First-principles data

With hybrid DFT (HSE06), we obtain for a vacant O site near the interface of (001)-oriented monoclinic HfO2 on amorphous SiO2 (d = 1.9 Å from interface 2 into a-SiO2, local coordination 2 × Si) (remark: one site in one model) a total spin magnetisation in charge state 0 of 0.00 Bohr magnetons and a smallest Si-Si interatomic distance across the vacant site (charge state 0) of 2.39 angstrom.
With hybrid DFT (HSE06), we obtain for O_i near the a-Al2O3/bixbyite In2O3(001) interface (interface 2, depth 1.9 Å into a-Al2O3, CN(Al) = 2 and CN(In) = 1 for charge +2, CN(Al) = 4 for charge -2) (remark: one site in one model; the defect moves or rebonds away from this site) a total spin magnetisation in charge state 0 of 0.00 Bohr magnetons, a shortest interatomic distance from the O atom to a bonded neighbour, Al, charge state 0 of 1.721 angstrom and a net atomic charge on the O atom from IAO population analysis, charge state 0 of -0.90 e.
With hybrid DFT (HSE06), we obtain for a-Al2O3/a-In3GaZn2O8 interface with a nearby oxygen vacancy (d = 2.1 Å from interface 2 into a-Al2O3, local coordination 2 × Al) (remark: one site in one model) a total spin magnetisation in charge state +1 of 1 Bohr magnetons, a smallest Al-Al interatomic distance across the vacant site (charge state +1) of 3.26 angstrom and a Hirshfeld spin on the main spin-bearing atom, Al, q = +1 of 0.34 Bohr magnetons.
Calculations on substitutional OH at the Se site in a freestanding InSe monolayer with hybrid DFT (HSE06) (remark: such sites, shapes and spins missed their lab check) yield a total spin moment, charge state +1 of 0.0 Bohr magnetons, a total spin moment, charge state 0 of 1 Bohr magnetons and a total spin moment, charge state -1 of 0.0 Bohr magnetons.